PbCuO2 (Imma, no. 74) by DFT-r2SCAN → density 8.87 g/cm³, energy above competing phases 37 meV/atom, cohesive energy 4.07 eV/atom
In2AsN (Pna21) by r2SCAN+rVV10 → density 6.35 g/cm³, energy above competing phases 83 meV/atom, cohesive energy 3.46 eV/atom
AlB4O7F (Pmmn) by DFT-r2SCAN → density 3.53 g/cm³, cohesive energy 6.44 eV/atom
Lu2In3P5 (P3m1) by r2SCAN+rVV10 → density 5.99 g/cm³, energy above competing phases 44 meV/atom, cohesive energy 4.38 eV/atom, states at Fermi level 0.05 per eV per atom
AgIn2O2(OH)4 (P-1) by r2SCAN+rVV10 → density 5.81 g/cm³, energy above competing phases 41 meV/atom, cohesive energy 3.93 eV/atom
Nb3Ag5 (P-1, no. 2) by DFT-r2SCAN → density 9.67 g/cm³, energy above competing phases 15 meV/atom, cohesive energy 4.19 eV/atom, states at Fermi level 0.67 per eV per atom
ErCoGe (P4/nmm, no. 129) by DFT-r2SCAN → density 9.19 g/cm³, energy above competing phases -3 meV/atom, states at Fermi level 0.33 per eV per atom
MgVBe2 (P21/m, no. 11) by DFT-r2SCAN → density 2.98 g/cm³, energy above competing phases 83 meV/atom, cohesive energy 3.60 eV/atom, states at Fermi level 0.41 per eV per atom
NdW2O7 (I4/mmm, no. 139) by DFT-r2SCAN → density 8.38 g/cm³, energy above competing phases 113 meV/atom, states at Fermi level 0.10 per eV per atom
ThTiO4 (I41/a) by DFT-r2SCAN → density 7.27 g/cm³, energy above competing phases 17 meV/atom, cohesive energy 7.41 eV/atom
MnSnS2 (Pmn21, no. 31) by r2SCAN+rVV10 → density 4.32 g/cm³, energy above competing phases 17 meV/atom, cohesive energy 4.07 eV/atom
NaEuNb2O6 (Fm-3m, no. 225) by DFT-r2SCAN → density 5.97 g/cm³, energy above competing phases 9 meV/atom, cohesive energy 6.24 eV/atom, states at Fermi level 0.23 per eV per atom
LuCuO3 (Pbcm) by r2SCAN+U → density 8.23 g/cm³, energy above competing phases 50 meV/atom
BeGa2SiN4 (C2221) by DFT-r2SCAN → density 4.76 g/cm³, energy above competing phases 69 meV/atom, cohesive energy 5.12 eV/atom
CrGe2P6 (P-1, no. 2), no spin by r2SCAN+rVV10 → density 4.31 g/cm³, cohesive energy 3.79 eV/atom
Rb3Y2(AsO4)3 (C2/c, no. 15) by DFT-r2SCAN → density 4.51 g/cm³, energy above competing phases 24 meV/atom, cohesive energy 4.97 eV/atom